First-principles data

With r2SCAN+rVV10, we obtain for a stepped Mo(110) surface with a single Mg adatom at a close-packed step (remark: the slab's magnetism may be an artefact) a distance to the nearest Mo atom at the step's foot of 2.80 Å, a qB at the foot of the step of 1.24 e and a magnitude of the Hirshfeld-partitioned spin moment at the step foot of 0.00 μB.